First-principles data

crystal  case  theory  remark  initial-state O 1s core-level binding energy shift relative to the O average in the defect-free film [eV]  defect-induced initial-state shift in the O 1s binding energy of the same atom [eV]
low-density a-InGaZnO4 (ρ = 5.53 g/cm³)  O atom (bonded to 1 In, 1 Ga and 1 Zn; 3.78 Å from the defect) at interstitial H (charge -1; as a hydroxyl; nearest metals Ga at 2.3 Å, Ga at 2.4 Å, Ga at 3.0 Å, Ga at 3.0 Å and Ga at 3.1 Å)  DFT (r2SCAN)  not checked against measurements; a learned potential made the glass; metals trap two of the electrons, and in HSE06 such forms are almost never as stable as charge +1; includes a lasting rearrangement of the glass; without the cell's charged background, about 0.2 eV higher per unit of positive charge; with the core hole its sign may differ  0.35  0.67